First-principles data

PBEsol gives F diffusion along the Σ5 (210)[001] symmetric tilt grain boundary in fcc Rh (remark: the same calculation in r2SCAN missed its lab check) an activation energy for diffusion along [001] (including any defect formation energy) of 0.79 eV, an activation energy for diffusion along [1-20] (including any defect formation energy) of 1.25 eV, a minimum activation energy over directions, referenced to bulk diffusion of -1.68 eV and a difference between grain-boundary and bulk activation energies plus segregation energy (lowest-barrier direction) of -3.07 eV.
r2SCAN gives Nb diffusion along the Σ17 (530)[001] symmetric tilt grain boundary in bcc Mo (remark: this method missed its lab check) an activation energy for diffusion along [001] (including any defect formation energy) of 3.14 eV and an activation energy for diffusion along [3-50] (including any defect formation energy) of 3.33 eV.
RPBE predicts that Zn diffusion along the (21-31) twin boundary in hcp Ru (remark: the same calculation in r2SCAN missed its lab check) has an activation energy for diffusion along [-12-1-3] (including any defect formation energy) of 2.36 eV, an activation energy including any defect formation (in the plane, perpendicular to [-12-1-3]) of 2.70 eV, a minimum activation energy over directions, referenced to bulk diffusion of -2.04 eV and a difference between grain-boundary and bulk activation energies plus segregation energy (lowest-barrier direction) of -2.61 eV.
RPBE gives Al diffusion along the coincidence interface of Cu(111) with bcc Ta(110) (matched at 14:10 surface cells, rotated by 10.2°, Ta strained by 3.1% and -2.7%) (remark: the same calculation in r2SCAN missed its lab check; an idealized interface; may depend on the cell's width) an activation energy for diffusion along [-101] (including any defect formation energy) of 1.44 eV, an activation energy for diffusion along [1-21] (including any defect formation energy) of 1.44 eV, a minimum activation energy over directions, referenced to bulk diffusion of -0.20 eV and a difference between grain-boundary and bulk activation energies plus segregation energy (lowest-barrier direction) of -0.26 eV.
r2SCAN gives Mn diffusion along the Σ17 (410)[001] symmetric tilt grain boundary in fcc Cu (remark: this method missed its lab check; may depend on the cell's width) an activation energy for diffusion along [001] (including any defect formation energy) of 1.30 eV, a minimum activation energy over directions, referenced to bulk diffusion of -0.59 eV and a difference between grain-boundary and bulk activation energies plus segregation energy (lowest-barrier direction) of -1.17 eV.